At the rVV10 level, tetrachlorosilane (I-42m, No. 121) (on the lattice of SiBr4) shows a lowest zone-center optical phonon frequency (negative if imaginary) of 33.11 cm⁻¹.
At the HSE06 level, Nb3Mo2Pd (P4/mmm, No. 123) (remark: doubtful: it includes the strain energy of another functional's geometry) shows a formation enthalpy of -0.18 eV atom⁻¹.